formula  symmetry  method  remark  magnetic moment per atom [μ_B/atom]
tetragonal CoSi2  P4/mmm, #123  DFT (PBE)  doubtful  0.06